compound; symmetry; system; method; remark; result
Pt1 S5 Sn3 Te3; No. 8; neutral vacant Sn site (Va_Sn) (site 3 of 3), 24-atom cell; HSE12; -; electronic density of states near the Fermi level (within about 0.4 eV) 0.097 states/eV per atom
Al1 Pd2 Zr3; No. 123; -; DFT-LDA; -; electronic density of states near the Fermi level (within about 0.4 eV) 0.905 states/eV per atom
Hf2 S4 Se2 Ta1; No. 164; substitutional As impurity at the S site (As_S) (site 2 of 2), 1 in 16; rVV10; -; electronic density of states near the Fermi level (within about 0.4 eV) 0.293 states/eV per atom
Ge1 Ru2 Si1; No. 225; substitutional Fe impurity at the Ru site (Fe_Ru), 1 in 16; HSE06 hybrid DFT; -; electronic density of states near the Fermi level (within about 0.4 eV) 0.121 states/eV per atom
Ga3 In4 Sr1; No. 123; substitutional Al impurity at the Ga site (Al_Ga) (5-fold site), 1 in 12; GGA-PBEsol; -; electronic density of states near the Fermi level (within about 0.4 eV) 0.343 states/eV per atom
Pd1 Zn3; No. 139; neutral Zn on the Pd site (Zn_Pd), 36-atom cell; r2SCAN meta-GGA; -; electronic density of states near the Fermi level (within about 0.4 eV) 0.194 states/eV per atom
Ba2 Mo1 O6 Ti1; No. 139; substitutional S impurity at the O site (S_O), 1 in 18; r2SCAN meta-GGA; -; electronic density of states near the Fermi level (within about 0.4 eV) 0.361 states/eV per atom
φ-AgIn2; I4/mcm; Hf substituting for Ag, 1 in 8; GGA-PBEsol; -; electronic density of states near the Fermi level (within about 0.4 eV) 0.430 states/eV per atom
Co7 Ge2 Pd1 Si2; No. 6; neutral vacant Co site (Va_Co) (site 5 of 7), 24-atom cell; HSE06 hybrid DFT; -; "electronic density of states near the Fermi level (within about 0.4 eV) 0.218 states/eV per atom; spin polarisation in the vicinity of the Fermi level 7.01 %; total magnetic moment per cell 17.05 μ_B; largest atomic spin magnetic moment 1.800 μ_B"
Fe1 Pt3; No. 123; substitutional Ni impurity at the Pt site (Ni_Pt) (site 2 of 2), 1 in 24; GGA-PBEsol; -; "electronic density of states near the Fermi level (within about 0.4 eV) 0.936 states/eV per atom; spin polarisation in the vicinity of the Fermi level 0.45 %; largest atomic spin magnetic moment 3.296 μ_B"
In7 Mg1 Sr2; No. 115; substitutional Sn impurity at the In site (Sn_In) (site 2 of 5), 1 in 28; HSE06 hybrid DFT; -; electronic density of states near the Fermi level (within about 0.4 eV) 0.252 states/eV per atom
Hg2 Po1 Te1; No. 123; -; N12; -; electronic density of states near the Fermi level (within about 0.4 eV) 0.596 states/eV per atom
Ca4 Ir1 Pt1; No. 15; -; GGA-PBEsol; -; electronic density of states near the Fermi level (within about 0.4 eV) 0.439 states/eV per atom
chromium nitride; No. 139; substitutional H impurity at the N site (H_N), 1 in 16; r2SCAN meta-GGA; -; "electronic density of states near the Fermi level (within about 0.4 eV) 0.117 states/eV per atom; total magnetic moment per cell 0.000 μ_B; largest atomic spin magnetic moment 2.365 μ_B"
NiCu3; C2/m; -; DFT-LDA; doubtful: the average over energy may be far from the value at the Fermi level itself, and can even change the other way; electronic density of states near the Fermi level (within about 0.4 eV) 0.500 states/eV per atom
Pd5 Si1; No. 63; neutral vacant Pd site (Va_Pd) (next to 11 Pd and 1 Si), 36-atom cell; HSEsol; -; electronic density of states near the Fermi level (within about 0.4 eV) 0.464 states/eV per atom
Ba2 Cu3 Fe1 Ga10; No. 8; -; GGA-PBEsol; -; "electronic density of states near the Fermi level (within about 0.4 eV) 0.392 states/eV per atom; energy relative to the composition-weighted average of BaFe2Ga5 and BaCu2Ga5 in their Immm forms -12.14 meV/atom"
Hf3TiBi2P2; P3m1; O substituting for P (next to 3 Hf and 3 Ti), 12.5% O; GGA-PBEsol; -; electronic density of states near the Fermi level (within about 0.4 eV) 0.394 states/eV per atom
LaPt2B; P3212; Ba substituting for La, 1 in 9; GGA-PBEsol; -; electronic density of states near the Fermi level (within about 0.4 eV) 0.324 states/eV per atom
As1 Sb1 Sr4; No. 123; -; r2SCAN-L; -; electronic density of states near the Fermi level (within about 0.4 eV) 0.500 states/eV per atom
Al3 Fe1 Si2 Ti3; No. 189; substitutional vanadium impurity at the Ti site, 5.56% V; r2SCAN meta-GGA; -; electronic density of states near the Fermi level (within about 0.4 eV) 0.706 states/eV per atom
alpha-MoB2; P6/mmm; Nb substituting for Mo, 25% Nb; WC; -; electronic density of states near the Fermi level (within about 0.4 eV) 0.443 states/eV per atom
Hf2 Se5 Te3 Zr2; No. 156; neutral Hf on the Zr site (Hf_Zr) (site 1 of 2), 36-atom cell; rMS-RPBEl; -; electronic density of states near the Fermi level (within about 0.4 eV) 0.224 states/eV per atom
lanthanum titanium trioxide; No. 2; neutral vacant La site (Va_La), 30-atom cell; GGA-PBEsol; doubtful: the average over energy may be far from the value at the Fermi level itself, and can even change the other way; electronic density of states near the Fermi level (within about 0.4 eV) 0.174 states/eV per atom